Simulation summary

crystal; symmetry; functional; remark; log moment slope with log volume; hydrostatic bulk modulus [GPa]
Ba8Sr6Ir; R-3; r²SCAN; -; -0.14; 10.4
ScFe4Sb12; Im-3; r²SCAN; -; 3.95; 73.3
MnAgZn4; P4/mmm; r²SCAN; -; 0.57; 98.4
CaCuSi; P63/mmc; r²SCAN; -; -10.4; 63.1
Y2Si; C2/m; r²SCAN; -; -0.32; 61.3
HoNi4Au; F-43m; r²SCAN; 4f moments left out; 2.03; 163
MgHf2Al3; P63/mmc; r²SCAN; -; 1.68; 111
CrFeB; Ima2; r²SCAN; -; 2.87; 211
SrNi4In2; I4/mcm; r²SCAN; -; 5.00; 84.5
SmFeC2; Amm2; r²SCAN; 4f moments left out; 1.31; 143
Sc2CoPt9; P4/mmm; r²SCAN; -; 0.43; 226
TiNbC; P3m1; r²SCAN; -; 1.36; 185
Y6Ga2S; P21/c; r²SCAN; -; 0.27; 58.5
MnPtZn; Imm2; r²SCAN; -; 0.42; 151
Ti4Nb3Sn; P4/mmm; r²SCAN; -; 3.45; 123
FePd6Cu; P4/mmm; r²SCAN; -; 0.43; 180
GdPd2Ge2; I4/mmm; r²SCAN; -; 0.04; 119
Ti5ZnAl4; P4/mmm; r²SCAN; -; 1.16; 119
CrCo2Pd9; P4/mmm; r²SCAN; -; 0.41; 172
La12Co6Pd; Im-3; r²SCAN; -; 2.78; 37.5
Zr5TiIn6; Immm; r²SCAN; -; 3.11; 97.5
La2Co2SiC; Immm; r²SCAN; -; 5.72; 95.4
Zr2Fe3Ru; P63/mmc; r²SCAN; -; 1.36; 152
EuRhSi3; I4mm; r²SCAN; -; 0.02; 113
CrTi4N5; I4/mmm; r²SCAN; -; 1.03; 286
MoPd7; I4/mmm; r²SCAN; -; 4.97; 198
TiNiPt6; P4/mmm; r²SCAN; -; 1.85; 247
Ag6TeF12; R-3; r²SCAN; -; 0.05; 58.2
La4NiCo3O12; P-1; r2SCAN+U; -; 0.74; 164
TbMn6Ge6; P6/mmm; r²SCAN; 4f moments left out; 1.03; 131
CaMo3O(PO4)3; P21/m; r2SCAN+U; -; 0.07; 65.5
Zr3Co8In; P3m1; r²SCAN; -; 1.44; 153